According to r2SCAN, W3Mo (Fm-3m) has a resistivity temperature coefficient α at 300 K of 0.37 % per K, an electrical resistivity at 77 K of 0.73 μΩ·cm, an electrical resistivity ρ at 300 K of a 8 nm wire oriented along the most favourable of the three axes of 17 μΩ·cm, an electronic mean free path λ at T = 300 K weighted by contribution to the current of 16 nm, a τ<sub>Drude</sub> (300 K) of 16 fs and an electronic thermal conductivity LσT at 300 K (Wiedemann–Franz) of 120 W/m-K.